DFT results

Task: estimate the LDA on rescaled PBEsol geometries result for the [-12-10] step on the (10-10) surface of Ru (P6_3/mmc, No. 194) ((30-31) vicinal slab, no reconstruction, step height 1 layer, terrace width 12.7 Å, short first interlayer spacing on the terrace, second-lowest-energy step-edge termination (PBEsol), minimum coordination number 6 at Ru) (remark: the same calculation in r2SCAN+rVV10 missed its lab check).
Answer: E_step per period along the step 814 meV and step energy per unit length 304.3 meV/Å